r2SCAN meta-GGA predicts that VNb4 [R-3m] has an average DOS within approximately ±0.2 eV of the Fermi level of 1.529 states/eV per atom, a Drude plasma energy ħω_p averaged over directions of 6.939 eV, a free-carrier plasma energy in the ab plane of 6.819 eV, a Drude plasma energy ħω_p along the c axis of 7.172 eV, an orientationally averaged ρλ figure of merit of 5.013 10⁻¹⁶ Ω m² and a basal-plane ρλ of 5.143 10⁻¹⁶ Ω m².

TM gives Co2CaO6 [P-31m] an average DOS within approximately ±0.2 eV of the Fermi level of 0.560 states/eV per atom, a spin polarization ratio near the Fermi energy of -99.98 % and a largest local spin magnetic moment μ_spin of 1.038 Bohr magnetons.